Simulation summary

Formula	Symmetry	Case	Method	Remark	Lowest resonance frequency in phonon scattering from the phase shifts, including broad resonances [THz]
indium(III) phosphide (InP)	-	Al_In defect, zero net charge	r²SCAN + T-matrix	not checked against measurements	3.1
rutile stannic oxide	-	Cr_Sn defect, neutral charge state, spin magnetic moment 2 μB	HSE06 (partly with r²SCAN force constants) + T-matrix	not checked against measurements; leaves out scattering by the defect's spin or reorientation	4.2
4H-SiC	P63mc	Au on C's site, 4H polytype, hexagonal (h) C site, charge +3	HSE06 (partly with r²SCAN force constants) + T-matrix	not checked against measurements; the defect's scattering is probably a little low; a charged defect's resonance can depend on the cell's size; from a small supercell, whose images affect the defect strongly	2.1
zinc(II) oxide (ZnO)	-	Mg_Zn defect, zero net charge	HSE06 (partly with r²SCAN force constants) + T-matrix	not checked against measurements	5.5
aluminum nitride (AlN)	-	Ni_Al defect, charge state -2, 1 unpaired electron	r²SCAN + T-matrix	not checked against measurements; the defect's scattering is probably a little low; a charged defect's resonance can depend on the cell's size; leaves out scattering by the defect's spin or reorientation	3.0
indium gallium zinc oxide (ZnInGaO4)	R3m, No. 160	P_In defect, modeled as ordered, charge state q = +2	PBEsol (partly with r²SCAN force constants) + T-matrix	not checked against measurements; the defect's scattering is probably a little low; a charged defect's resonance can depend on the cell's size; the real, disordered material conducts heat much less well	2.3
zinc-blende boron phosphide	-	O_P defect, q = -1, O displaced from the lattice site after relaxation	PBEsol (partly with r²SCAN force constants) + T-matrix	not checked against measurements; from a small supercell, whose images affect the defect strongly	5.0
aluminum antimonide (AlSb)	-	Si_Sb defect, in the q = -1 charge state	PBEsol (partly with r²SCAN force constants) + T-matrix	not checked against measurements; the defect's scattering is probably a little low; a charged defect's resonance can depend on the cell's size	2.8
magnesia (MgO)	-	P_i defect, in the q = +3 charge state	PBEsol (partly with r²SCAN force constants) + T-matrix	not checked against measurements; the defect's scattering is probably a little low; a charged defect's resonance can depend on the cell's size	4.6
alpha-aluminium oxide	R-3c, No. 167	Fe_i defect, charge state +3, 1 unpaired electron	r²SCAN + T-matrix	not checked against measurements; the defect's scattering is probably a little low; a charged defect's resonance can depend on the cell's size; leaves out scattering by the defect's spin or reorientation	6.2
c-boron nitride	-	Fe_B defect, q = -2, 3 unpaired spins	HSE06 (partly with r²SCAN force constants) + T-matrix	not checked against measurements; the defect's scattering is probably a little low; a charged defect's resonance can depend on the cell's size; leaves out scattering by the defect's spin or reorientation; from a small supercell, whose images affect the defect strongly	6.9
zinc-blende GaAs	F-43m	P on Ga's site, charge +1, 1 unpaired electron	HSE06 (partly with r²SCAN force constants) + T-matrix	not checked against measurements; the defect's scattering is probably a little low; a charged defect's resonance can depend on the cell's size; leaves out scattering by the defect's spin or reorientation; from a small supercell, whose images affect the defect strongly	1.4
diamond (carbon)	-	Cl_i defect, in the q = +1 charge state	PBEsol (partly with r²SCAN force constants) + T-matrix	not checked against measurements; from a small supercell, whose images affect the defect strongly	5.8
zinc-blende AlAs	F-43m	C on Al's site, charge +1	HSE06 (partly with r²SCAN force constants) + T-matrix	not checked against measurements; the defect's scattering is probably a little low; a charged defect's resonance can depend on the cell's size	4.5
zinc-blende aluminium phosphide	F-43m, No. 216	C_P defect, in the q = -1 charge state	HSE06 (partly with r²SCAN force constants) + T-matrix	not checked against measurements; the defect's scattering is probably a little low; a charged defect's resonance can depend on the cell's size	6.6